Computed values

formula	system	theory	remark	top zone-centre optical mode [cm⁻¹]
Cs2I6Sn double perovskite	+1% uniaxial strain along [001]	PBEsol	without LO-TO splitting	157